Calculated properties

We ran MS-PBEl on BaLaPd2Sb2 in P-3m1 and found that its N(E) within ~0.2 eV of E$_F$ is 0.347 states/eV per atom.
When Sc$_2$N(001) surface in No. 141 (7.1 Å film) is calculated with PBEsol, the N(E) within ~0.2 eV of E$_F$ is 1.128 states/eV per atom.
We ran PBEsol on AlMgCa(10$\bar{1}$0) surface in No. 189 (13.5 Å film) (remark: doubtful) and found that its N(E) within ~0.2 eV of E$_F$ is 0.626 states/eV per atom.
We ran LDA on CuAg$_4$(001) surface in No. 63 (6.0 Å film) (remark: doubtful: the k-mesh, or the interpolation on it, may be too coarse) and found that its N(E) within ~0.2 eV of E$_F$ is 0.343 states/eV per atom.